a chemisorbed atomic H layer on the Mo(100) surface (15.1 × 10¹⁴ H atoms/cm²) was studied in rev-vdW-DF2 (remark: this method missed its lab check on pure metals), where its mean adsorption energy per H atom (H taken from gaseous ½ H2, negative if exothermic) equals -0.62 eV.